{"compound": "SnS2", "space_group": "I-42d", "system": "+2.4% biaxial strain parallel to (001)", "experiment": "unstrained SnS2 (P-3m1): electronic permittivity 7.6 (in the basal plane, infrared reflectivity)", "method": "r2SCAN", "lowest zone-centre optic mode frequency (negative when imaginary) [cm^-1]": 75.50, "one-third of the trace of the high-frequency dielectric tensor": 4.922}
{"compound": "LaAuSn", "space_group": "P63mc", "method": "PBE", "formation enthalpy [eV atom⁻¹]": -0.88}
{"compound": "NaCl-type ScSe", "system": "uniaxial strain ∥ [111]: +2.4%", "method": "PBEsol", "calculated bandgap [eV]": 0.00}
{"compound": "LaLuGa2O6", "space_group": "I-42m", "method": "PBEsol", "average electron effective mass [m₀]": 0.51}